When initially bare bixbyite Y2O3(111), after adsorbing 6.2 HBr per nm² (1.94 nm² cell) is calculated with r2SCAN+rVV10 (remark: a rebuilt layer, which a real surface needn't reach), the valence band maximum of the slab's upper half relative to vacuum is -7.13 eV and the LUMO energy of the top half of the slab with respect to the vacuum level is -2.71 eV.